r2SCAN on r2SCAN+rVV10 geometries run on hydroxylated α-cristobalite SiO₂(101) (single silanols, 4.9 OH/nm²), adsorbed product of the step O-H* + AlMe2(OiPr) → O-AlMe(OiPr)* + CH4, adsorbed at a surface density of 0.61 × 10¹⁴ per cm² (remark: the product may have lower forms) finished: vacuum-level shift upon adsorption (vs. the adsorbate-free surface) = -0.14 eV
r2SCAN on r2SCAN+rVV10 geometries run on silicon (100) surface in the 2×1 reconstruction with one hydrogen atom bonded to each dimer atom, adsorbed product of the step Si-H* + HfCl4 → Si-HfCl3* + HCl, adsorbed at a surface density of 0.85 × 10¹⁴ per cm² (remark: the product may have lower forms) finished: vacuum-level shift upon adsorption (vs. the adsorbate-free surface) = 0.10 eV
r2SCAN on r2SCAN+rVV10 geometries run on hydroxylated m-HfO₂(-111) with terminal and bridging OH coverages of 2.3 and 2.3 nm⁻², intact adsorbed SiPh(OMe)3, adsorbed at a surface density of 0.76 × 10¹⁴ per cm² finished: vacuum-level shift upon adsorption (vs. the adsorbate-free surface) = -0.25 eV
r2SCAN on r2SCAN+rVV10 geometries run on clean α-Al₂O₃(0001) surface, reacted PCl3 (split into P (on O) and 3 × Cl (on Al)), adsorbed at a surface density of 0.73 × 10¹⁴ per cm² (remark: other products may be lower) finished: vacuum-level shift upon adsorption (vs. the adsorbate-free surface) = 1.47 eV